rev-vdW-DF2 gives the reaction Mo(CH2CHCH2)Cp(CO)2* + O* → Mo(cyclo[CCHCHCHCH])(CH2CHCH2)(CO)2* + OH* on Mo(111) (remark: this method missed its lab check; a lower minimum lies just before the saddle) a ΔE‡ from the separately adsorbed reactants of 0.38 eV.
rev-vdW-DF2 predicts that the hydrogen-transfer step HCOOH* + Me-amd* → HCOO* + HMe-amd* over Ru(0001) (HMe-amd: N,N'-dimethylacetamidine, Me-amd: N,N'-dimethylacetamidinate) (remark: this method missed its lab check) has a ΔE‡ from the separately adsorbed reactants of 0.20 eV.
optB88-vdW//rev-vdW-DF2 predicts that the reaction Mo((CH3)3CN)2(N(CH3)2)2* + H* → Mo((CH3)3CN)2(N(CH3)2)* + HN(CH3)2* on Mo/N-terminated β-Mo2N(001) (remark: the same calculation in rev-vdW-DF2 missed its lab check; the program warned about an electronic state; the saddle is only one stage's, and another may be higher; DFT didn't follow the whole path) has a ΔE‡ from the separately adsorbed reactants of 1.69 eV.
RPBE//rev-vdW-DF2 predicts that the step from cyclo[C(C)CHCHCHCH]* and O* (initial state) to cyclo[C(C)CCHCHCH]* and OH* (final state) on the Ir(211) facet (remark: the barrier may be too low, as DFT didn't follow the whole path) has a ΔE‡ from the separately adsorbed reactants of 1.63 eV.
rev-vdW-DF2 gives acac(ads) + N2H4(ads) → Hacac(ads) + NH2NH(ads) on Rh(111) (Hacac: acetylacetone (enol), acac: acetylacetonate) (remark: this method missed its lab check; a lower minimum lies just before the saddle) a ΔE‡ from the separately adsorbed reactants of 0.26 eV.
optB88-vdW//rev-vdW-DF2 gives the reaction Co(tmeda)Cl2* + SiI3* → Co(tmeda)Cl* + SiClI3* on Co/Si-terminated CoSi(100) (tmeda: tetramethylethylenediamine) (remark: the same calculation in rev-vdW-DF2 missed its lab check; close to its periodic image, so may depend on the cell's size; the barrier may be too low, as DFT didn't follow the whole path; the barrier may be far too high, as the path may not begin at the reactant's lowest pose) a ΔE‡ from the separately adsorbed reactants of 1.68 eV.
RPBE//rev-vdW-DF2 gives the reaction Co(Me-amd)* + O* → Co(CH3NC(CH3)NCH2)* + OH* on Co(0001) (Me-amd: N,N'-dimethylacetamidinate) a ΔE‡ from the separately adsorbed reactants of 1.62 eV.
r2SCAN+rVV10//rev-vdW-DF2 predicts that the reaction TaBr2* + H* → TaBr* + HBr* on Si-terminated TaSi2(10-12) (remark: the same calculation in rev-vdW-DF2 missed its lab check) has a ΔE‡ from the separately adsorbed reactants of 1.65 eV.
RPBE//rev-vdW-DF2 gives the reaction TaNCl* + H* → TaN* + HCl* on N-terminated ε-TaN(10-11) (remark: only an estimate, as no saddle converged; a reactant or product has no intact minimum) a ΔE‡ from the separately adsorbed reactants of 3.57 eV.
optB88-vdW//rev-vdW-DF2 predicts that the reaction TiCp2* + H* → Ti(Cp)* + CpH* on Al-terminated Al3Ti(110) (remark: the same calculation in rev-vdW-DF2 missed its lab check; a bond is so stretched that an adsorbate may be little more than its pieces; a lower path, on which other bonds change too, may exist; the barrier may be far too high, as the path may not begin at the reactant's lowest pose; the path may not begin at the reactant's pose; DFT didn't follow the whole path) has a ΔE‡ from the separately adsorbed reactants of 0.75 eV.
RPBE//rev-vdW-DF2 gives the reaction Ti(N(CH3)2)* + H* → Ti* + HN(CH3)2* on Si/Ti-terminated C54-TiSi2(131) (axes a < b < c) a ΔE‡ from the separately adsorbed reactants of 1.28 eV.
rev-vdW-DF2 predicts that the reaction Al(CH3CH(CH2)CH3)3* + Ti(N(CH3)2)2Cl2* → Al(CH3CH(CH2)CH3)3Cl* + Ti(N(CH3)2)2Cl* on Al-terminated γ-TiAl(110) (remark: this method missed its lab check) has a ΔE‡ from the separately adsorbed reactants of 0.54 eV.
r2SCAN+rVV10//rev-vdW-DF2 predicts that the reaction hfac* + HCOOH* → Hhfac* + HCOO* on Cu(111) (Hhfac: hexafluoroacetylacetone (enol), hfac: hexafluoroacetylacetonate) (remark: the same calculation in rev-vdW-DF2 missed its lab check; the top lies below the separated reactants or products) has a ΔE‡ from the separately adsorbed reactants of -0.21 eV.
RPBE//rev-vdW-DF2 predicts that the SiH4* + F* -> SiH3* + HF* step on the Si-terminated tetragonal WSi2(112) slab has a ΔE‡ from the separately adsorbed reactants of 2.08 eV.
optB88-vdW//rev-vdW-DF2 gives the surface step CoCl2* + H* → CoCl* + HCl* on the Co/Si-terminated (110) face of CoSi2 (remark: the same calculation in rev-vdW-DF2 missed its lab check) a ΔE‡ from the separately adsorbed reactants of 1.64 eV.
r2SCAN+rVV10//rev-vdW-DF2 predicts that the reaction of adsorbed NH3 with adsorbed Cl to form adsorbed NH2 and adsorbed HCl on the Si-terminated (10-12) facet of NbSi2 (remark: the same calculation in rev-vdW-DF2 missed its lab check) has a ΔE‡ from the separately adsorbed reactants of 1.47 eV.
RPBE//rev-vdW-DF2 gives the reaction of adsorbed TaBr2 with adsorbed H to form adsorbed TaBr and adsorbed HBr on the Al-terminated (110) facet of Al3Ta a ΔE‡ from the separately adsorbed reactants of 1.65 eV.